Y at the Si position in β-silicon nitride (charge state +1, S = 1, approximately Cs symmetry) was studied in hybrid DFT (HSE06), where its net spin on all the N atoms equals 2.00 electrons, its net spin on all the Si atoms equals 0.00 electrons and its net spin on all the Y atoms equals 0.00 electrons.